Computed values

- α-quartz SiO2 [P3221], Ge on Si's site next to N on O's site, in its lowest form at each charge: HSE (remark: not checked against measurements) relaxation volume ΔV_rel of the +1 charge state, Fermi energy at the valence band edge 4.0 Å^3, relaxation volume in charge state +1 with the Fermi level at the conduction band minimum 20.9 Å^3
- HfZrO4 [Pc], N on O's site next to Y on Hf's site, an ordered alloy, in its lowest form at each charge: HSE (remark: not checked against measurements) relaxation volume ΔV_rel of the +3 charge state, Fermi energy at the valence band edge 14.8 Å^3, relaxation volume in charge state +3 with the Fermi level at the conduction band minimum 20.1 Å^3
- wurtzite GaN [P63mc], Zn on Ga's site next to interstitial F, in its lowest form at each charge: DD-r²SCAN (remark: not checked against measurements) Ω_rel at q = 0 11.4 Å^3, slope of the defect formation energy versus biaxial strain in the (001) plane (tensile positive) for charge state 0 -269 meV/%, strain derivative of the defect formation energy for uniaxial stress along [100] (tensile strain positive), charge state 0, minimum over defect orientations -139 meV/%, maximum ∂E_form/∂ε over orientations, uniaxial tension along [100] with lateral relaxation, charge state 0 -36 meV/%
- Ti2N [P42/mnm], P migration by the interstitial mechanism, at rest P takes a site of N and pushes that atom out, at the highest saddle for diffusion in three dimensions, P next to 6 Ti and 1 N, host N displaced off the lattice sites: r²SCAN (remark: rough, from a coarse k-mesh) relaxation volume 19.6 Å^3
- 4H-carborundum, antisite C on the Si sublattice next to N substituting for C, charge-state-specific ground-state geometry: DD-r²SCAN (remark: not checked against measurements) Ω_rel at q = 0 -7.4 Å^3, slope of the defect formation energy versus biaxial strain in the (001) plane (tensile positive) for charge state 0 118 meV/%, strain derivative of the defect formation energy for uniaxial stress along [100] (tensile strain positive), charge state 0, minimum over defect orientations -12 meV/%, maximum ∂E_form/∂ε over orientations, uniaxial tension along [100] with lateral relaxation, charge state 0 167 meV/%
- m-hafnium(IV) oxide, Sc substituting for Hf next to W substituting for Hf, charge-state-specific ground-state geometry: HSE (remark: not checked against measurements) relaxation volume ΔV_rel of the -1 charge state, Fermi energy at the valence band edge -2.4 Å^3, relaxation volume in charge state -1 with the Fermi level at the conduction band minimum -2.4 Å^3
- c-boron nitride, Ti substituting for B next to the B vacancy, in the lowest-lying minimum on its diffusion path: GGA-PBEsol (remark: not checked against measurements) relaxation volume ΔV_rel of the -2 charge state, Fermi energy at the valence band edge 11.1 Å^3, relaxation volume in charge state -2 with the Fermi level at the conduction band minimum 10.2 Å^3
- wurtzite AlN [P63mc], Be on Al's site next to Ge on Al's site, in its lowest form at each charge: HSE (remark: not checked against measurements) Ω_rel at q = 0 -4.0 Å^3, slope of the defect formation energy versus biaxial strain in the (001) plane (tensile positive) for charge state 0 87 meV/%, strain derivative of the defect formation energy for uniaxial stress along [100] (tensile strain positive), charge state 0, minimum over defect orientations 29 meV/%, maximum ∂E_form/∂ε over orientations, uniaxial tension along [100] with lateral relaxation, charge state 0 34 meV/%
- Ni2Al3 [P-3m1], F bound to the Al vacancy, energetically preferred Al site, 2 Al in the coordination shell of F, a single Ni transferred to the Al sublattice from its normal position: r²SCAN (remark: rough, from a coarse k-mesh) relaxation volume 0.8 Å^3
- monoclinic gallium sesquioxide, Ca substituting for Ga next to Zr substituting for Ga, charge-state-specific ground-state geometry: HSEsol (remark: not checked against measurements) relaxation volume ΔV_rel of the +1 charge state, Fermi energy at the valence band edge 18.5 Å^3, relaxation volume in charge state +1 with the Fermi level at the conduction band minimum 25.6 Å^3
- columbium (Nb), He in an interstitial position, in the lowest-lying minimum on its diffusion path: GGA-PBEsol (remark: this method missed its lab check) relaxation volume 6.2 Å^3
- lutetium monosilicide (LuSi) [Cmcm], O in an interstitial position next to the Lu vacancy: r²SCAN (remark: probably only metastable against splitting into two defects) Ω_rel (supercell size: 192 sites) 6.8 Å^3, shortest defect–Si distance 1.83 Å, distance from the O defect atom to the center of the vacant site 2.97 Å, Bader net charge of the oxygen atom forming the defect -1.55 e